DFT results

thermal ALD of Ir on Ir(211) using Ir(CH2CHCH2)(CO)3 and N2H4, doses: 10 Pa for 2 s then 100 Pa for 10 s, with 5 s purges / a mean-field microkinetic model on r²SCAN+rVV10//rev-vdW-DF2 (worse than guessing on published processes) (remark: this model missed its lab check; every site acts as a step edge in the model; the precursor already loosens a ligand as it lands; the model has no sink for the precursor's carbon, so any that stays limits growth; unlimited, CVD-like growth from an endless supply of gas, with solid C favoured) / net growth per cycle (GPC) of Ir at 200 °C 46 atoms/nm² / net growth per cycle (GPC) of Ir at 300 °C 460 atoms/nm² / net growth per cycle (GPC) of Ir at 400 °C 380 atoms/nm²